Compound	System	Method	Remark	(+4/+3) charge transition level above the a-In₂O₃ VBM [eV]
V_O+NH near the interface of amorphous HfO₂ on amorphous In₂O₃	0.6 Å into the amorphous In2O3 from interface 1	HISS	one site in one model; a metastable level in HSE06; the glass itself may hold the carrier; the passivant doesn't stay bonded at the defect; includes a wider rearrangement of the stack; the same calculation in HSE06 missed its lab check	2.50